| Compound | Symmetry | Case | Functional | Remark | Result |
|---|---|---|---|---|---|
| orthorhombic Al₃BAs₄ | Pmm2 | - | AFQMC | - | crystal binding energy relative to isolated atoms 3.955 eV per atom |
| triclinic Sn₃As₂Se₅S | P1 | - | PET-OMat-S (machine-learned potential) | - | GH 11.71 GPa; Hill-averaged Young's modulus 31.16 GPa; maximum zone-centre vibrational frequency of the computational cell 317.6 cm^-1; excess enthalpy over a mechanical mixture of P3̄ Sn₃As₂S₆ and P3̄ Sn₃As₂Se₆ 1.232 meV per atom; Poisson's ratio (Voigt–Reuss–Hill average) 0.331; longitudinal wave speed cL in a polycrystal 3.064 km/s |
| rhombohedral Zr₃TaC₂N₂ | R3̄m | +1.5% biaxial strain in the (0001) plane | DFT-r2SCAN | - | cell volume per atom 12 Å³ per atom |
| Al4PAs3 | Pmm2 | - | rSCAN | doubtful: it includes the strain energy of another functional's geometry | ΔHf -0.7 eV per atom |
| tetragonal Sc₃CoPd₂ | P4/mmm | - | DFT-PBEsol | - | length of lattice vector a 3.154 Å; cell parameter along the c axis 9.930 Å; ρ_calc 6.836 g/cc; average distance from each atom to its closest neighbor 2.749 Å |
| monoclinic In₃GaAsPSb₂ | Cm | -1.5% biaxial strain in the (001) plane, other dimensions held | DFT-PBEsol | - | computed band-gap energy 0.0 eV |
| tetragonal Pd₂CuZn₅ | I4/mmm | - | DFT-PBEsol | - | incompressibility 143 GPa |
| monoclinic Cu₂TiS₃ | C2/m | - | DFT-r2SCAN | doubtful | electron effective mass 2.02 m_0 |